DFT results

Compound  Symmetry  Functional  Absorption of a small sphere in water (400 to 700 nm) [μm²/μm³]  Absorption of a small sphere in water (700 to 1350 nm) [μm²/μm³]
trigonal V₂W₃Mo₄  No. 164  r2SCAN meta-GGA  10  4.0
hexagonal SrCuAu  No. 187  r2SCAN meta-GGA  22  12
rhombohedral Sr₃Ir₇Ga₂  No. 166  r2SCAN meta-GGA  16  3.3
tetragonal Sr₂AuZn₄Al₃  No. 115  r2SCAN meta-GGA  21  5.0
Ca3Pt4Ga2  C2/m  r2SCAN meta-GGA  23  6.2
hexagonal Hf₆BBi₂  No. 189  r2SCAN meta-GGA  14  4.0
tetragonal Er₅Au₂Bi  No. 140  r2SCAN meta-GGA  22  6.2
monoclinic AgAuSe  No. 12  r2SCAN meta-GGA  7.6  1.3